r²SCAN ΔSCF on r²SCAN+rVV10 geometries predicts that a surface Cu atom (bonded to H and 9 Cu; level with the adsorbate-free surface's top heavy atom; one of 3 alike) beside the adsorbed product of the step NMe2* → MeN=CH2* + H* (earlier: NMe2 is adsorbed alone) on bare Cu(111) (coverage 1.14 per nm²) (remark: its lab check passed, but had no case like this; the product may have lower forms) has a core-level Cu 2p3/2 binding energy (from the Fermi level, calibrated to one measured line) of 932.73 eV, a core-level Cu 2p3/2 binding-energy shift (relative to the substrate's own line) of -0.07 eV, an initial-state part of the Cu 2p3/2 shift (relative to the substrate's own line) of -0.14 eV and a final-state (screening) part of the Cu 2p3/2 shift (relative to the substrate's own line) of 0.07 eV.